DFT results

1. rock-salt SrTe [Fm-3m]: PBEsol electron effective mass 0.33 m0
2. TiV [Pmmn, orthorhombic]: PET-MAD-S 1.6 (machine-learned potential) (remark: without LO-TO splitting) maximum zone-center phonon frequency (no LO-TO splitting) 250 cm-1
3. titanium dioxide (TiO2) [Fm-3m, cubic], on the lattice of ZrO2: AM05 electron effective mass 0.87 m0; vs experiment: unstrained TiO2 (anatase, I41/amd): electron mass 1 m_e (approximate)
4. N2SrZn2 [P2/m, monoclinic], +0.8% uniaxial strain along [100]: rev-vdW-DF2 V/N 15 Å³ per atom
5. GeSn [P63/mmc, hexagonal]: PBE bulk elastic modulus 47 GPa
6. anatase-type SnO2 [I41/amd], +2% uniaxial strain along [001]: LDA minimum optical phonon frequency ω_min at the Γ point (imaginary modes negative) 147.4 cm-1, mean electronic dielectric constant ε∞ 4.110; vs experiment: unstrained SnO2 (rutile, P42/mnm): electronic permittivity 4
7. TlVOF3 [P21]: r2SCAN largest single-site spin moment (m_max) 1.080 Bohr magnetons
8. Ga8S3Se5 [P3m1, trigonal], -0.5% biaxial strain in the (0001) plane: HSE06@PBE calculated energy gap 2.0 eV
9. Na2AgBi3S6 [C2/m], +0.5% biaxial strain in the (001) plane: HSE06 (remark: doubtful: the step to a band edge, which was taken from another method's bands, may not hold here) calculated direct gap Eg,dir 2.044 eV
10. Br8Ge3Sn [P-6m2, hexagonal]: rev-vdW-DF2 calculated energy gap 1.6 eV
11. Ba3Ti2SnO9 [Cmmm]: WC ΔEf -3.1 eV/atom
12. Co10SmY [Pmmm, orthorhombic]: PBE V/N 14 Å³ per atom